First-principles data

Within PBE0-D3(BJ)/SMD//B3LYP-D4, the reaction in which aqueous peracetic acid oxidizes the germanium–hydrogen bond of the Ge(GeH3)(SiH3)2-H cluster model for SiGe (3 additional explicit water molecules, 1 M etchant, single-step oxidation) (remark: this method missed its lab check; the change with temperature is unreliable; B3LYP-D4 and ωB97M-V disagree, so the saddle may be misplaced; ωB97M-V's barriers for Ge and SiGe are far above those from measured etch rates) is found to have a log10 of the Eyring rate per bond in s⁻¹ (80 °C, 1 mol/L of etchant) of -1.9.

Within ωB97M-V/C-PCM//B3LYP-D4, Si–Ge bond cleavage in Si(OH)F2-GeH3 (a cluster model of SiGe) by HF in aqueous solution (3 additional explicit water molecules, 1 M etchant, associative mechanism) (remark: this method missed its lab check; the change with temperature is unreliable; ωB97M-V's barriers for Ge and SiGe are far above those from measured etch rates) is found to have a log10 of the Eyring rate per bond in s⁻¹ (80 °C, 1 mol/L of etchant) of -0.7.